Simulation summary

Compound	Space group	Functional	Optical dielectric constant	min ω_opt(Γ) [1/cm]	Maximum zone-center phonon frequency with LO-TO splitting [1/cm]
CrBa3O6	No. 36	r2SCAN	3.99	35	931
Mg2GeSiN4	No. 31	HSE06	4.26	169	973